## W(NtBu)2(NMe2)2 adsorbed on bare Ge(100), with buckled dimers (p(2×2)), not dissociated, surface concentration 0.39E14 cm-2
r2SCAN+rVV10 results
deformation energy of the surface: 0.56 eV
deformation energy of the adsorbate: 1.55 eV
interaction energy of the deformed adsorbate and surface: -4.42 eV
nonlocal dispersion term of the adsorption energy: -1.01 eV

## bis(1-dimethylamino-2-methyl-2-propoxo)nickel adsorbed on α-cristobalite SiO2(101) with 4.9 single silanols per nm², not dissociated, surface concentration 0.61E14 cm-2
r2SCAN+rVV10 results
deformation energy of the surface: 0.61 eV
deformation energy of the adsorbate: 0.17 eV
interaction energy of the deformed adsorbate and surface: -2.59 eV
nonlocal dispersion term of the adsorption energy: -0.64 eV

## SiMe3(NMe2) adsorbed on bare TiN(100), not dissociated, surface concentration 0.86E14 cm-2
r2SCAN+rVV10 results
deformation energy of the surface: 0.09 eV
deformation energy of the adsorbate: 0.29 eV
interaction energy of the deformed adsorbate and surface: -1.59 eV
nonlocal dispersion term of the adsorption energy: -0.67 eV

## adsorbed H$_{2}$S on Si(111):H with every surface Si site bearing one H, not dissociated, surface concentration 0.87E14 cm-2
r2SCAN+rVV10 results
deformation energy of the surface: 0.00 eV
deformation energy of the adsorbate: 0.00 eV
interaction energy of the deformed adsorbate and surface: -0.12 eV
nonlocal dispersion term of the adsorption energy: -0.08 eV
zero-point energy change on adsorption: 0.02 eV
highest harmonic wavenumber of the adsorbate: 2699 cm-1

## Ta(NMe2)5 adsorbed on hydroxylated α-Al2O3(0001), with 15.3 bridging OH per nm², not dissociated, surface concentration 0.73E14 cm-2
r2SCAN+rVV10 results
deformation energy of the surface: 0.00 eV
deformation energy of the adsorbate: 0.03 eV
interaction energy of the deformed adsorbate and surface: -0.91 eV
nonlocal dispersion term of the adsorption energy: -0.66 eV

## trisilylamine adsorbed on bare monoclinic ZrO2(-111), not dissociated, surface concentration 0.75E14 cm-2
r2SCAN+rVV10 results
remark: at best metastable, as a reacted form is lower in r2SCAN+rVV10
deformation energy of the surface: 0.96 eV
deformation energy of the adsorbate: 2.25 eV
interaction energy of the deformed adsorbate and surface: -4.81 eV
nonlocal dispersion term of the adsorption energy: -0.56 eV

## GaMe3 adsorbed on fluorinated monoclinic HfO2(-111), with 18.3 F per nm², not dissociated, surface concentration 0.76E14 cm-2
r2SCAN+rVV10 results
remark: the surface is metastable, as it has a lower form
deformation energy of the surface: 0.03 eV
deformation energy of the adsorbate: 0.03 eV
interaction energy of the deformed adsorbate and surface: -0.66 eV
nonlocal dispersion term of the adsorption energy: -0.36 eV

## atomic O adsorbed on θ-TaN(0001), with a full layer of NH in the places of the next N, surface coverage 1.12 /nm²
r2SCAN+rVV10 results
remark: the program warned about an electronic state; an idealized termination; a bond of the surface opens
deformation energy of the surface: 3.24 eV
interaction energy of the deformed adsorbate and surface: -8.65 eV
nonlocal dispersion term of the adsorption energy: 0.14 eV
zero-point energy change on adsorption: 0.08 eV
highest harmonic wavenumber of the adsorbate: 918 cm-1

## SiH2I2 adsorbed on bare CoSi2(111), ending in a Si-Co-Si trilayer, coverage 0.91 per nm², intact
r2SCAN+rVV10 results
remark: at best metastable, as a reacted form is lower in r2SCAN+rVV10
deformation energy of the surface: 0.30 eV
deformation energy of the adsorbate: 0.07 eV
interaction energy of the deformed adsorbate and surface: -0.99 eV
nonlocal dispersion term of the adsorption energy: -0.45 eV
zero-point energy change on adsorption: 0.00 eV
highest harmonic wavenumber of the adsorbate: 2250 cm-1

## HCHO adsorbed on a free monolayer of MoS2, coverage 0.72 per nm², intact
r2SCAN+rVV10 results
deformation energy of the surface: 0.00 eV
deformation energy of the adsorbate: 0.00 eV
interaction energy of the deformed adsorbate and surface: -0.19 eV
nonlocal dispersion term of the adsorption energy: -0.12 eV
zero-point energy change on adsorption: 0.03 eV
highest harmonic wavenumber of the adsorbate: 2903 cm-1

## atomic N adsorbed on bare bixbyite Y2O3(111), surface coverage 0.52 /nm²
r2SCAN+rVV10 results
deformation energy of the surface: 0.42 eV
interaction energy of the deformed adsorbate and surface: -2.36 eV
nonlocal dispersion term of the adsorption energy: -0.09 eV
zero-point energy change on adsorption: 0.08 eV
highest harmonic wavenumber of the adsorbate: 921 cm-1

## aniline adsorbed on bare Ru(0001), coverage 0.99 per nm², intact
r2SCAN+rVV10 results
deformation energy of the surface: 0.19 eV
deformation energy of the adsorbate: 0.96 eV
interaction energy of the deformed adsorbate and surface: -4.62 eV
nonlocal dispersion term of the adsorption energy: -0.87 eV